Y in place of Al at the 180° domain wall on (10-10) in wurtzite AlN, the zigzag inversion boundary IDB*, charge 0, one defect per 93 Å² of wall
functional: HSE06 on r²SCAN+rVV10 geometries
remark: not checked against measurements
defect binding energy at the domain wall, where positive values favour binding: 0.073 eV
energy difference between the two domains (absolute value): 0.000 eV

a regular Si-Si bond near the interface of SiO2 on Si(001) (model 3), 1.5 Å into the Si from interface 1, at a site bonded to 1 O + 3 Si
functional: HSE06 hybrid DFT
remark: one site in one model
integrated spin density in charge state 0: 0.00 μB
closest Si–Si distance across the vacancy at charge 0: 2.31 angstrom

the reaction CCHCH2CCCH2CH2CHO* + O* → CCHCH2CCCH2CH2CO* + OH* on Ir(211)
functional: optB88-vdW//rev-vdW-DF2
remark: the same calculation in rev-vdW-DF2 missed its lab check
activation energy Ea (reference: reactants adsorbed separately): 1.78 eV

monoclinic HfO₂ [P2₁/c], N-F pair (N_O–Fᵢ), charge -1, spin 1/2, on the O site with 3 Hf at a mean 2.08 Å, about C1 symmetry, nucleus: F with 1 N at 2.15 Å, 3 Hf at 2.20 to 2.57 Å and 3 O at 2.34 to 2.46 Å, part of the defect, 2.15 Å from the atom with the most spin
functional: HSE06 hybrid DFT
remark: this charge is never the stable one
site spin magnetisation (Voronoi-cell integration): 0.083 electrons
integrated s spin density inside the atomic PAW sphere: 0.006 electrons
integrated p spin density inside the atomic PAW sphere: 0.067 electrons

gas-phase formation of Ta(OOH)F₄ and HF from TaF₅ and H₂O₂ by protonolysis
functional: transition-state theory with Eckart tunneling on ωB97M-V//ωB97X-D3(BJ)
remark: this method missed its lab check on rates
log10 of the reaction efficiency k/k_coll at 100 °C in the high-pressure limit: -6.8
log10 of the reaction efficiency k/k_coll at 200 °C in the high-pressure limit: -6.3
log10 of the reaction efficiency k/k_coll at 300 °C in the high-pressure limit: -6.0
log10 of the reaction efficiency k/k_coll at 400 °C in the high-pressure limit: -5.7

atomic F adsorbed on fluorinated bixbyite In2O3(111), with 3.4 bridging F per nm², surface coverage 0.56 /nm²
functional: rev-vdW-DF2//r²SCAN+rVV10
remark: not checked against measurements; a self-trapped state could be lower; the gap nearly closes, so it's sensitive to the cell and method
adsorbate binding energy Eb (more negative = stronger binding): -2.52 eV
adsorption energy relative to ½ F₂: -1.34 eV

adsorbed COS on bare Mo(110), coverage 0.89 per nm², reacted: split into CO (on Mo) and S (on Mo), 1 S-C bond opened
functional: rev-vdW-DF2
remark: the same calculation in r2SCAN+rVV10 missed its lab check; other products may be lower
adsorption energy of the reacted state relative to the gas-phase molecule (negative if exothermic): -4.47 eV

InGaZnO₄ [P2/m], N atom occupying an O lattice site (NO), cation-ordered model, O sublattice site surrounded by 2 Ga + 2 Zn at 1.99 Å on average, spin moment 1 μB at charge +2 and 2 μB at charge +1, higher-energy local minimum at charge +1
functional: DD-r²SCAN
remark: one charge is never the lowest (negative U); from an extrapolated curve; such values missed their lab check
Franck–Condon relaxation energy in charge state +1 after a vertical transition from charge state +2: 0.87 eV
electron–phonon coupling strength (Huang–Rhys factor) in charge state +1, from the geometry of charge state +2: 33

bare TiN(100), reaction [C2H3O2]* + Ru(EtCp)2 → EtCp* + [C2H3O2]Ru(EtCp)* (Ru(EtCp)2 = bis(ethylcyclopentadienyl)ruthenium) at a full inhibitor layer of acetic acid (bound by AcOH → C2H3O2* + ½ H2; 5.6 per nm²), 1.78 nm² cell, gas at 10 Pa
functional: transition-state theory on rev-vdW-DF2//r²SCAN+rVV10
remark: not checked against measurements; from a constrained structure, not a true saddle; the final products' energy is unknown; with estimated vibrations
log10 of net reaction events per site per second at 150 °C, disregarding competing reactions: -56.4
log10 of net reaction events per site per second at 250 °C, disregarding competing reactions: -45.8
log10 of net reaction events per site per second at 350 °C, disregarding competing reactions: -38.5

gas-phase dissociation MoCp2H2⁻ → MoCp2H⁻ + H
functional: ωB97M-V//ωB97X-D3(BJ)
remark: not checked against measurements; the ion is at best metastable
E_diss at 0 K: 1.67 eV

C₆H₆ on Si-terminated C54 TiSi₂(111) with 18.4 preadsorbed Si atoms per nm², slab area 1.36 × 10⁻¹⁴ cm² per cell
functional: rev-vdW-DF2
remark: the surface itself rearranges; the layer rearranges into a lower form than its reference; an adsorbed state may be short-lived; the layer is metastable
smallest bond length between C of the adsorbate and Si of the surface: 1.95 angstrom
largest C-C bond length inside the adsorbate: 1.50 angstrom

β-Si₃N₄, Y atom occupying a Si lattice site (YSi), charge -2, spin 1/2, about Cs symmetry, nucleus: N with 2 Si at 1.62 to 1.65 Å and 1 Y at 2.11 Å, 2.11 Å from the atom with the most spin, mean of 2 alike
functional: HSE06 hybrid DFT
remark: this charge is never the stable one
a_iso(¹⁴N): 9.99 MHz
b(¹⁴N) in A∥ = a + 2b: 1.09 MHz
site spin magnetisation (Voronoi-cell integration): 0.038 electrons
integrated s spin density inside the atomic PAW sphere: 0.003 electrons
integrated p spin density inside the atomic PAW sphere: 0.006 electrons

H-transfer step from adsorbed CH₂C(C)C(CH₃)CO to the Ru(101̄5) surface, CH₂C(C)C(CH₃)CO* → CHC(C)C(CH₃)CO* + H*
functional: harmonic transition-state theory on RPBE//rev-vdW-DF2
remark: the barrier may be far too high, as the path may not begin at the reactant's lowest pose
log10 of the forward rate constant in s⁻¹ at 200 °C: 8.1
log10 of the forward rate constant in s⁻¹ at 300 °C: 9.2
log10 of the forward rate constant in s⁻¹ at 400 °C: 10.0
log10 of the reverse rate constant in s⁻¹ at 300 °C, per site at unit coverages: 6.3

an isolated pair of neutral In and Re atoms, lowest electronic state found, relative to the separate atoms
functional: scalar-relativistic LDA
remark: not checked against measurements; lacks spin-orbit coupling, which matters here
pair interaction energy at an interatomic distance of 1.1 Å: 175.6 eV
pair interaction energy at an interatomic distance of 1.2 Å: 114.1 eV
pair interaction energy at an interatomic distance of 1.3 Å: 74.52 eV
pair interaction energy at an interatomic distance of 1.4 Å: 48.91 eV
pair interaction energy at an interatomic distance of 1.5 Å: 31.81 eV
pair interaction energy at an interatomic distance of 1.6 Å: 20.35 eV

cyclo-[CCCHCHCH] on Al-terminated Al₃Ta(110)
functional: rev-vdW-DF2
remark: this method missed its lab check
formation energy ΔEf with respect to gaseous CH₄ and H₂: 6.23 eV

clean AlN(10-10), band of the scissor of NH2 bonded to Al and N (one mode per cell) at the reacting site after the step N2H4(g) → N2H3* + H* (at two bonded surface atoms (bare Al and bare N)), computational cell 1.2 nm² in area
functional: DFT (PBEsol)
remark: the product may have lower forms
ν̃_harm: 1572 1/cm